When *CH3OH → *CH2OH + *H over Mo(321) is calculated with rev-vdW-DF2 (remark: not checked against measurements), the reaction energy E_rxn, non-interacting separate adsorbates is -0.60 eV.
When SiCl2SiCl3* dissociation to SiCl3* + SiCl2* on NbSi2(10-12)-Si is calculated with optB88-vdW//rev-vdW-DF2 (remark: not checked against measurements), the reaction energy E_rxn, non-interacting separate adsorbates is -0.29 eV.
We ran r2SCAN+rVV10//rev-vdW-DF2 on the reaction Ta(N(CH3)2)5* → Ta(CH3NCH2)(N(CH3)2)4* + H* on Al-terminated Al3Ta(110) (remark: this method puts whole depositions too far uphill) and found that its reaction energy E_rxn, non-interacting separate adsorbates is -0.02 eV.
We ran RPBE//r2SCAN+rVV10 on the etch step (*Si)2(*SiCl)GeCl → the surface without it + GeCl2(g) (GeCl2 leaving, with its neighbour's Cl) on Si0.5Ge0.5(100)-(2×1), with one Cl on each dimer atom (at a site where one Ge atom starts bonded to Cl at 2.16, Si at 2.40, Si at 2.41, Si at 2.46 Å, 1.22 nm² cell) (remark: r2SCAN+rVV10 missed its lab check on desorption; for the first to leave a perfect terrace; one random arrangement of the alloy; other bonds change too) and found that its reaction energy to the separated products is 2.69 eV.